* gas-phase reaction MoO2Br2 + cyclo[NHSiH2NHSiH2] → MoO2(NHSiH2NHSiH2Br)Br, second reactant: a molecular model of a silazane ring of two Si; surface modeled: silicon nitride: ωB97X-D3(BJ) (remark: a structure keeps a stray imaginary mode) Si-N distance (reacting bond in the second reactant) 1.73 Å, Si-N Mayer bond order (reacting bond in the second reactant) 1.05, Hirshfeld charge on the Si at the reaction site in the second reactant 0.42 e
* intermediate 1 for Si-N cleavage of Si(NHSiH3)2(OH)-NHSiH3 (Si3N4 cluster model) by H2SO4 in aqueous solution, 3 further explicit waters, etchant at 1 mol/L, its parts already together, associative path; at this point: adduct: B3LYP-D4/C-PCM Si-N distance (bond to the leaving group) 1.763 Å
* the second intermediate in the aqueous cleavage of the Si-N bond of SiF-NH at a corner of the cage Si4(NH)6, whose other corners bear H (a cluster model of silicon nitride) by F⁻, 3 further explicit waters, etchant at 1 mol/L, associative path; at this point: adduct: B3LYP-D4/C-PCM Si-N distance (bond to the leaving group) 2.030 Å
* third transition state in the aqueous cleavage of the Si-N bond of Si(NH2)3-N(SiH3)2 (a cluster model of silicon nitride) by water (helped by ethylenediamine), 3 further explicit waters, etchant at 1 mol/L, associative path; at this point: Si-N breaks: B3LYP-D4/C-PCM Si-N distance (bond to the leaving group) 3.035 Å, magnitude of the imaginary frequency 42 cm-1
* gaseous Si(NEt2)(OMe)2⁺, singlet, cation of: (diethylamido)dimethoxosilicon: ωB97X-D3(BJ) Si-N distance 1.636 Å, Si-O distance (center to ligand) 1.570 Å, smallest N-Si-O angle 118 degrees, largest N-Si-O angle 125 degrees, O-Si-O angle 117 degrees
* the second transition state in the aqueous cleavage of the Si-N bond of Si(NH2)2F-NHSiH3 (a cluster model of silicon nitride) by H2O2 (keeping its O-O bond), 3 further explicit waters, etchant at 1 mol/L, associative path; at this point: H transfer: B3LYP-D4/C-PCM (remark: a structure keeps a stray imaginary mode) Si-N distance (bond to the leaving group) 1.721 Å, magnitude of the imaginary frequency 712 cm-1
* the first intermediate in the aqueous cleavage of the Si-N bond of Si(OH)3-NHSiH3 (a cluster model of silicon nitride) by water (helped by NH3), 3 further explicit waters, etchant at 1 mol/L, associative path; at this point: adduct: B3LYP-D4/C-PCM Si-N distance (bond to the leaving group) 1.745 Å
* the first transition state in the aqueous cleavage of the Si-N bond of Si(NHSiH3)2(OH)-NHSiH3 (a cluster model of silicon nitride) by H3PO4, 3 further explicit waters, etchant at 1 mol/L, associative path; at this point: Si-O forms: B3LYP-D4/C-PCM (remark: the vibrations don't confirm a saddle) Si-N distance (bond to the leaving group) 1.696 Å, magnitude of the imaginary frequency 16 cm-1, Si-O distance (forming bond) 2.602 Å, angle between the forming bond and the bond to the leaving group 77 degrees
* the second intermediate in the aqueous cleavage of the Si-N bond of Si(NHSiH3)2(OH)-NHSiH3 (a cluster model of silicon nitride) by OH⁻, 3 further explicit waters, etchant at 1 mol/L, associative path; at this point: adduct: B3LYP-D4/C-PCM Si-N distance (bond to the leaving group) 2.150 Å
* sixth intermediate in the aqueous cleavage of the Si-N bond of Si(NH2)2F-NHSiH3 (a cluster model of silicon nitride) by water (helped by H2PO4⁻), 3 further explicit waters, etchant at 1 mol/L, associative path; at this point: adduct: B3LYP-D4/C-PCM Si-N distance (bond to the leaving group) 1.792 Å
* transition state 1 of the aqueous Si(NH2)3-NH2 + H2SO4 reaction (Si-N cleavage, silicon nitride cluster model), 3 further explicit waters, etchant at 1 mol/L, its parts already together, associative path; at this point: Si-O forms: B3LYP-D4/C-PCM Si-N distance (bond to the leaving group) 1.834 Å, magnitude of the imaginary frequency 106 cm-1, Si-O distance (forming bond) 2.239 Å, angle between the forming bond and the bond to the leaving group 78 degrees
* the first intermediate in the aqueous cleavage of the Si-N bond of Si(OSiH3)2(NH2)-NHSiH3 (a cluster model of silicon oxynitride) by HF, 3 further explicit waters, etchant at 1 mol/L, associative path; at this point: adduct: B3LYP-D4/C-PCM Si-N distance (bond to the leaving group) 1.718 Å, Si-F distance (new bond) 1.731 Å, angle between the new bond and the bond to the leaving group 90 degrees
* second transition state in the aqueous cleavage of the Si-N bond of Si(NHSiH3)2F-NHSiH3 (a cluster model of silicon nitride) by HF with acetic acid, 3 further explicit waters, etchant at 1 mol/L, its parts already together, associative path; at this point: H transfer: B3LYP-D4/C-PCM Si-N distance (bond to the leaving group) 1.731 Å, magnitude of the imaginary frequency 393 cm-1
* the first transition state in the aqueous cleavage of the Si-N bond of Si(OH)3-NH2 (a cluster model of silicon nitride) by water, 6 further explicit waters, in pure water, associative path; at this point: Si-O forms: B3LYP-D4/C-PCM Si-N distance (bond to the leaving group) 1.913 Å, magnitude of the imaginary frequency 144 cm-1, Si-O distance (forming bond) 2.259 Å, angle between the forming bond and the bond to the leaving group 171 degrees
* first intermediate on the reaction profile for Si-N bond breaking in water with H3PO4 as the etchant (SiCN represented by the Si(CH3)2(NH2)-NHSiH3 cluster), 3 further explicit waters, etchant at 1 mol/L, associative path; at this point: adduct: B3LYP-D4/C-PCM Si-N distance (bond to the leaving group) 1.766 Å, Si-O distance (new bond) 1.859 Å, angle between the new bond and the bond to the leaving group 86 degrees
* the second transition state in the aqueous cleavage of the Si-N bond of Si(NH2)2(OH)-N(SiH3)2 (a cluster model of silicon nitride) by HF with H3O⁺, 3 further explicit waters, etchant at 1 mol/L, its parts already together, associative path; at this point: 2 H transfers: B3LYP-D4/C-PCM Si-N distance (bond to the leaving group) 1.756 Å, magnitude of the imaginary frequency 169 cm-1
* the second transition state in the aqueous cleavage of the Si-N bond of Si(NHSiH3)3-NH2 (a cluster model of silicon nitride) by HF with H3O⁺, 3 further explicit waters, etchant at 1 mol/L, its parts already together, associative path; at this point: H transfer: B3LYP-D4/C-PCM Si-N distance (bond to the leaving group) 1.986 Å, magnitude of the imaginary frequency 771 cm-1
* gaseous Si(NH2)(NMe2)3, name: aminotris(dimethylamino)silane: ωB97X-D3(BJ) Si-N distance (center to ligand) 1.722 Å, smallest N-Si-N angle 105 degrees, largest N-Si-N angle 113 degrees
* gaseous SiN, name: silicon mononitride: ωB97X-D3(BJ) Si-N distance 1.597 Å
* first transition state in the aqueous cleavage of the Si-N bond of Si(OSiH3)3-NHSiH3 (a cluster model of silicon oxynitride) by HF, 3 further explicit waters, etchant at 1 mol/L, associative path; at this point: Si-F forms and H transfer: B3LYP-D4/C-PCM Si-N distance (bond to the leaving group) 1.725 Å, magnitude of the imaginary frequency 168 cm-1, Si-F distance (forming bond) 2.148 Å, angle between the forming bond and the bond to the leaving group 82 degrees
* the second transition state in the aqueous cleavage of the Si-N bond of Si(NH2)2F-NHSiH3 (a cluster model of silicon nitride) by HF, 3 further explicit waters, etchant at 1 mol/L, associative path; at this point: Si-O forms: B3LYP-D4/C-PCM Si-N distance (bond to the leaving group) 1.763 Å, magnitude of the imaginary frequency 79 cm-1, Si-O distance (forming bond) 2.305 Å, angle between the forming bond and the bond to the leaving group 169 degrees
* the fourth transition state in the aqueous cleavage of the Si-N bond of Si(NH2)3-NHSi(CH3)3 (a cluster model of SiCN) by HF, 3 further explicit waters, etchant at 1 mol/L, associative path; at this point: Si-N breaks: B3LYP-D4/C-PCM Si-N distance (bond to the leaving group) 2.794 Å, magnitude of the imaginary frequency 62 cm-1
* second reaction intermediate for Si–N bond cleavage by H3PO4 in the silicon nitride cluster model Si(NH2)2F-NHSiH3 in aqueous solution, 2 further explicit waters, etchant at 1 mol/L, associative path; at this point: adduct: B3LYP-D4/C-PCM Si-N distance (bond to the leaving group) 1.710 Å, Si-O distance (new bond) 1.663 Å, angle between the new bond and the bond to the leaving group 123 degrees
* the third transition state in the aqueous cleavage of the Si-N bond of Si(NHSiH3)2(NH2)-NHSiH3 (a cluster model of silicon nitride) by F⁻, 3 further explicit waters, etchant at 1 mol/L, associative path; at this point: Si-N breaks: B3LYP-D4/C-PCM Si-N distance (bond to the leaving group) 2.580 Å, magnitude of the imaginary frequency 106 cm-1